Simulation summary

GeLaRh in I4_1md was studied in SevenNet-l3i5 (machine-learned potential), where its average volume per atom equals 23.0 Å^3/atom.

A (001) slab of Al2CuPd6 in Fmmm (film thickness 12.1 Å) was studied in LDA (remark: doubtful: it includes the strain energy of another functional's geometry), where its γ_surf equals 1.91 J/m2.

Within HISS, a neutral platinum vacancy defect (next to 1 Al, 2 Ge, 4 Pt and 4 Sc) in AlGePt4Sc2 in Amm2 (24-atom host supercell) is found to have a DOS within ~0.4 eV of E_F of 0.236 states/eV per atom.

Within r²SCANh, CsKMgPb in P2_1/m is found to have a calculated largest gap near E_F of 0.632 eV and a calculated energy gap between occupied and unoccupied states of 0.632 eV.

Within HSE06, a neutral copper vacancy defect in Ag7Cu in I4/mmm (32-atom host supercell) is found to have a DOS within ~0.4 eV of E_F of 0.238 states/eV per atom.

Within rev-vdW-DF2, C5Ta2WZr2 in C2/m is found to have a DOS within ~0.4 eV of E_F of 0.283 states/eV per atom.

A (010) slab of AuSbSnTe3 in P2_1/m (film thickness 4.3 Å) was studied in HISS, where its calculated band gap equals 1.37 eV.

Within PET-OMAD-S (machine-learned potential), Sn4Cd5PbSe2Te8 in Amm2 (remark: doubtful: the cell and its end members may not have kept one structure) is found to have a formation energy referenced to the I4/mmm phases of Sn2Pb3SeTe4 and Sn2Cd3SeTe4 of 9.575 meV/atom.

A neutral gallium vacancy defect (next to 3 As and 1 Sb) in AsGa6P2Sb3 in P3m1 (36-atom host supercell) was studied in TM (remark: doubtful: the moment doesn't fit the electron count, so bands are partly filled on this k-mesh), where its net spin magnetization integrated over the cell equals 0.630 μ_B and its largest on-site spin moment equals 0.072 μ_B.

A neutral sulfur self-interstitial in Cu4La4O4SSe3 in P4mm (32-atom host supercell) was studied in PBEsol, where its calculated largest gap near E_F equals 1.003 eV and its calculated energy gap between occupied and unoccupied states equals 1.003 eV.

Within r2SCAN, the (100) surface of Sr2Pd in I4/mcm (11.1 Å film) is found to have a DOS within ~0.2 eV of E_F of 0.511 states/eV per atom.

A neutral gallium vacancy defect in AlGaIn2N4 in P-42m (32-atom host supercell) was studied in LDA, where its calculated largest gap near E_F equals 0.572 eV and its calculated energy gap between occupied and unoccupied states equals 0.050 eV.